We ran HSE06-D3(BJ) on r²SCAN+rVV10 geometries on one CO molecule on free-standing pristine hexagonal bilayer SiO2 (remark: r2SCAN+rVV10 missed its lab check on the few such cases measured; partly strain, at r2SCAN+rVV10's lattice constant) and found that its saddle-point energy for passage through the sheet, referenced to the gas phase is 0.80 eV, its permeation barrier from the physisorbed state is 0.94 eV and its height of the highest peak of the crossing energy profile above the well within the opening is 0.69 eV. We ran HSE06-D3(BJ) on r²SCAN+rVV10 geometries on an individual Ne atom on a suspended single-layer h-BN membrane with an isolated nitrogen monovacancy (the relaxed defect's two sides differ, and one is called the upper) (remark: r2SCAN+rVV10 missed its lab check on the few such cases measured; partly strain, at r2SCAN+rVV10's lattice constant) and found that its saddle-point energy for passage through the sheet, referenced to the gas phase is 6.22 eV and its barrier to pass through the sheet from its physisorption well on the upper side is 6.25 eV.